Simulation summary

Formula  System  Functional  Remark  Lower limit of log10 of the uptake rate on W(110) over that on Si3N4 (150 °C)  Lower limit of log10 of the uptake rate on W(110) over that on Si3N4 (250 °C)  Lower limit of log10 of the uptake rate on W(110) over that on Si3N4 (350 °C)  Upper limit of log10 of the uptake rate on W(110) over that on Si3N4 (150 °C)  Upper limit of log10 of the uptake rate on W(110) over that on Si3N4 (250 °C)  Upper limit of log10 of the uptake rate on W(110) over that on Si3N4 (350 °C)
uncovered W(110) vs. NH2/NH-terminated amorphous Si3N4 (4.3 and 4.3 per nm² respectively)  initial uptake of dichlorobis(cyclopentadienyl)hafnium after the inhibitor acetic acid (100 Pa; a full layer wherever it stays), p_precursor = 10 Pa  transition-state theory on rev-vdW-DF2//r2SCAN+rVV10 (no better than guessing on published processes)  this method missed its lab check on sticking probabilities; first steps on ideal surfaces, not a film's selectivity; one patch of a glass that a learned potential made; the limits are for a further step that takes 1 s or no time; the reference surface relaxed to a lower form; the slab has a lower form; this approach missed its lab check on selectivity; uptake on Si3N4 is rough; uptake on W(110) may be too low  -40.4  -32.5  -27.2  -25.8  -20.7  -17.3